DFT results

D023 MnPd3, dilute Al dopant by DFT-r2SCAN (remark: it replaces Mn) -> heat of solution at saturation 0.15 eV, change of volume -1.4 Å³ per solute atom
antiperovskite tetramanganese nitride, dilute Co dopant by DFT-r2SCAN (remark: it replaces Mn) -> heat of solution at saturation 0.16 eV, change of volume -3.1 Å³ per solute atom, solute moment 1.9 μB
L10 iron platinum, dilute Mo dopant by DFT-r2SCAN (remark: it replaces Fe) -> heat of solution at saturation 0.27 eV, change of volume 2.6 Å³ per solute atom, solute moment -0.9 μB
Ta3AlC2 MAX phase, dilute Co dopant by DFT-r2SCAN (remark: it replaces Al) -> heat of solution at saturation 1.84 eV, change of volume -0.3 Å³ per solute atom, solute moment 1.9 μB
orthorhombic tungsten hemicarbide, dilute Rh dopant by DFT-r2SCAN (remark: it replaces W) -> heat of solution at saturation 1.14 eV, change of volume -0.4 Å³ per solute atom
hexagonal TaCr2 (P6_3/mmc), dilute Bi dopant by DFT-r2SCAN (remark: it replaces Cr) -> heat of solution at saturation 2.18 eV, change of volume 10.6 Å³ per solute atom
hexagonal Hf3Al3C5 (P6_3/mmc), dilute Cu dopant by DFT-r2SCAN (remark: it replaces Al) -> heat of solution at saturation 1.27 eV, change of volume -0.9 Å³ per solute atom
D019 Co3Pt (P63/mmc), dilute Mn solute by DFT-r2SCAN (remark: it replaces Co) -> heat of solution at saturation 0.98 eV, change of volume 3.0 Å³ per solute atom, solute moment 3.5 μB
L10 CoPt (P4/mmm), dilute Ir dopant by DFT-r2SCAN (remark: it replaces Pt) -> heat of solution at saturation 0.33 eV, change of volume -0.7 Å³ per solute atom, solute moment 0.8 μB
Cu3Au-type CrPt3, dilute Si dopant by DFT-r2SCAN (remark: it replaces Pt) -> heat of solution at saturation 1.04 eV, change of volume -2.2 Å³ per solute atom
alpha-ditantalum carbide, dilute Cr dopant by DFT-r2SCAN (remark: it replaces Ta) -> heat of solution at saturation 1.00 eV, change of volume -3.6 Å³ per solute atom, solute moment 1.9 μB
cubic YCu6O8 (Fm-3m), dilute Si dopant by DFT-r2SCAN (remark: it replaces Cu) -> heat of solution at saturation 3.72 eV, change of volume 2.3 Å³ per solute atom